Compound	Space group	System	Functional	Remark	Result
CdSiSeTe$_2$	R3m	-3.6% biaxial strain parallel to (0001), zero out-of-plane strain	LDA	-	E$_{strain}$ 27.27 meV per atom; mean in-plane stress σ$_∥$ (positive = tensile) -5.313 GPa
HfFe$_5$Sn$_2$Ge$_2$	Cm	+3% biaxial strain parallel to (100), zero out-of-plane strain	PET-OMat-S (machine-learned potential)	-	E$_{strain}$ 19.73 meV per atom; mean in-plane stress σ$_∥$ (positive = tensile) 6.061 GPa
Sb2Te3	R-3m	-1.5% biaxial strain in the (0001) plane	LDA	-	E$_{strain}$ 3.429 meV per atom; mean in-plane stress σ$_∥$ (positive = tensile) -1.178 GPa
Ta$_2$O$_5$	Cmmm	biaxial ε$_∥$ = -2%, (100) plane	PET-OMAD-S (machine-learned potential)	-	E$_{strain}$ 16.95 meV per atom; mean in-plane stress σ$_∥$ (positive = tensile) -9.892 GPa
alpha-ZnSO$_4$	-	uniaxial [010] strain of -1.6%	PBEsol	-	E$_{strain}$ 1.001 meV per atom; uniaxial stress (tension positive) -1.393 GPa
SnGe$_7$Se$_8$	Cm	uniaxial [100] strain of -1%	rev-vdW-DF2	-	E$_{strain}$ 0.203 meV per atom; uniaxial stress (tension positive) -0.223 GPa
YSc6InN8	Cmmm	+1.5% biaxial strain in the (001) plane	PET-OMAD-S (machine-learned potential)	-	E$_{strain}$ 6.866 meV per atom; mean in-plane stress σ$_∥$ (positive = tensile) 6.155 GPa
ZnSnF6	Pm	+1% biaxial strain in the (100) plane	SevenNet-0+D3(BJ) (machine-learned potential)	-	E$_{strain}$ 0.740 meV per atom; mean in-plane stress σ$_∥$ (positive = tensile) 0.874 GPa
Li$_2$TiWO$_6$	R3	uniaxial [0001] strain of -1.2%	PBE	-	E$_{strain}$ 1.004 meV per atom; uniaxial stress (tension positive) -2.338 GPa
rutile TiO$_2$	-	uniaxial [001] strain of +2%	LDA	-	E$_{strain}$ 4.892 meV per atom; uniaxial stress (tension positive) 7.746 GPa
TaSiCSn	Pmm2	biaxial ε$_∥$ = -2.4%, (001) plane	PBEsol	doubtful	E$_{strain}$ 14.82 meV per atom
rock-salt AgCl	Fm-3m	+2.4% biaxial strain in the (111) plane, other dimensions held	r2SCAN	-	E$_{strain}$ 5.726 meV per atom; mean in-plane stress σ$_∥$ (positive = tensile) 2.284 GPa
FePt$_3$	P4/mmm	uniaxial [001] strain of +0.8%	SevenNet-0 (machine-learned potential)	-	E$_{strain}$ 0.290 meV per atom; uniaxial stress (tension positive) 0.819 GPa
InVSe4	Pmn21	+1.6% biaxial strain in the (001) plane	PBE+D3(BJ)	-	E$_{strain}$ 3.284 meV per atom; mean in-plane stress σ$_∥$ (positive = tensile) 1.555 GPa
GeO$_2$	Pccn	biaxial ε$_∥$ = +3%, (001) plane	r2SCAN	-	E$_{strain}$ 11.56 meV per atom; mean in-plane stress σ$_∥$ (positive = tensile) 4.340 GPa
Ag$_2$CeAs$_2$	P$\bar{3}$m1	biaxial ε$_∥$ = -0.5%, (10$\bar{1}$0) plane	PET-OMat-S+D3(BJ) (machine-learned potential)	-	E$_{strain}$ 0.516 meV per atom; mean in-plane stress σ$_∥$ (positive = tensile) -0.792 GPa
alpha-Mg	-	uniaxial [11$\bar{2}$0] strain of +0.75%	MACE-MPA-0 (machine-learned potential)	-	E$_{strain}$ 0.179 meV per atom; uniaxial stress (tension positive) 0.333 GPa
MgZnO$_2$	R$\bar{3}$m	biaxial ε$_∥$ = +2%, (0001) plane	PBEsol	-	E$_{strain}$ 7.963 meV per atom; mean in-plane stress σ$_∥$ (positive = tensile) 6.706 GPa
CdSnSi$_2$O$_6$	C2/c	biaxial ε$_∥$ = -2.4%, (001) plane	SevenNet-l3i5 (machine-learned potential)	-	E$_{strain}$ 7.716 meV per atom; mean in-plane stress σ$_∥$ (positive = tensile) -4.061 GPa
ZrTiO$_4$	Pmma	-4.5% biaxial strain parallel to (001), zero out-of-plane strain	r2SCAN	-	E$_{strain}$ 85.17 meV per atom; mean in-plane stress σ$_∥$ (positive = tensile) -26.28 GPa
HfO$_2$	P3$_1$21	shear strain of +1.5% between the [11$\bar{2}$0] and [1$\bar{1}$00] directions	PBEsol	-	E$_{strain}$ 0.272 meV per atom; τ 0.234 GPa
ScZnInO$_4$	R3m	uniaxial [11$\bar{2}$0] strain of -1.6%	r²SCAN+rVV10	-	E$_{strain}$ 1.521 meV per atom; uniaxial stress (tension positive) -2.448 GPa
Pb$_4$Sn$_3$S$_5$Se$_2$	R3m	-3% biaxial strain parallel to (0001), zero out-of-plane strain	PBE	-	E$_{strain}$ 18.80 meV per atom; mean in-plane stress σ$_∥$ (positive = tensile) -3.892 GPa
YTaO4	I-4m2	+2.4% biaxial strain in the (001) plane	r²SCAN+rVV10	-	E$_{strain}$ 14.91 meV per atom; mean in-plane stress σ$_∥$ (positive = tensile) 6.854 GPa
RuNiSi2	P21	+1.6% biaxial strain in the (100) plane	LDA	-	E$_{strain}$ 6.873 meV per atom; mean in-plane stress σ$_∥$ (positive = tensile) 5.871 GPa
beta-Si$_3$N$_4$	-	+2% biaxial strain parallel to (10$\bar{1}$0), zero out-of-plane strain	SevenNet-0+D3(BJ) (machine-learned potential)	-	E$_{strain}$ 14.35 meV per atom; mean in-plane stress σ$_∥$ (positive = tensile) 10.59 GPa
In$_2$Al$_3$As$_4$Sb	R3m	uniaxial [11$\bar{2}$0] strain of +1.6%	MACE-MPA-0 (machine-learned potential)	-	E$_{strain}$ 1.372 meV per atom; uniaxial stress (tension positive) 1.018 GPa
CuPt-type InGaAs$_2$	-	biaxial ε$_∥$ = +1.6%, (0001) plane	PET-OMat-S (machine-learned potential)	-	E$_{strain}$ 4.724 meV per atom; mean in-plane stress σ$_∥$ (positive = tensile) 1.742 GPa
GaAlB2N4	Cm	-1.5% uniaxial strain along [001]	MACE-MPA-0 (machine-learned potential)	-	E$_{strain}$ 2.247 meV per atom; uniaxial stress (tension positive) -5.689 GPa
AgAlO$_2$	Pna2$_1$	biaxial ε$_∥$ = +2.4%, (010) plane	PBEsol	-	E$_{strain}$ 6.042 meV per atom; mean in-plane stress σ$_∥$ (positive = tensile) 3.356 GPa
In$_4$Sb$_3$P	P$\bar{4}$3m	uniaxial [110] strain of -1.5%	MACE-MPA-0+D3(BJ) (machine-learned potential)	-	E$_{strain}$ 1.132 meV per atom; uniaxial stress (tension positive) -0.750 GPa
TaMoGeSi$_3$	Amm2	biaxial ε$_∥$ = -0.75%, (001) plane	PET-OMAD-S (machine-learned potential)	-	E$_{strain}$ 1.853 meV per atom; mean in-plane stress σ$_∥$ (positive = tensile) -2.822 GPa